La3Pt4 in R-3, Ca substituting for La, 1 in 12 | r2SCAN meta-GGA | N(E) within ~0.4 eV of E_F 0.416 states/eV per atom
Rh₂ZnGe in Fm3̄m, No. 225 | r2SCAN meta-GGA | N(E) within ~0.4 eV of E_F 0.477 states/eV per atom
Rh₄PtAl₅ in P4/mmm, No. 123, neutral missing rhodium atom (site 1 of 2), supercell size: 40 atoms | BLYP | N(E) within ~0.4 eV of E_F 0.332 states/eV per atom
α-Sn in Fd3̄m, No. 227 | BEEF-vdW | N(E) within ~0.4 eV of E_F 0.115 states/eV per atom